| Crystal | System | Functional | Result |
|---|---|---|---|
| chlorinated α-Al2O3(0001), with 5.1 terminal Cl and 5.1 bridging OH per nm² | reaction O-H* + SiH(NMe2)3 → O-SiH(NMe2)2* + HNMe2 (first ligand exchange), 1.37 nm² simulation cell | r²SCAN+rVV10 | Si-O internuclear distance across the new bond in the optimized product structure 1.68 Å |
| α-cristobalite SiO2(101) with 4.9 single silanols per nm² | etch step (*NH)(*O)2SiF + H2O(g) → (*O)2SiF(OH)···*NH2 (H2O adding across the Si-N back bond; NH in place of one of the site's O neighbours), 1.63 nm² cell | r²SCAN+rVV10 | equilibrium length of the newly formed Si-O bond in the optimized product structure 1.66 Å; equilibrium length of the newly formed N-H bond in the optimized product structure 1.02 Å |